Computed values

r²SCAN+U gives rhodochrosite (MnCO3) in R-3c a shear modulus of 47 GPa and a Young's modulus of 124 GPa.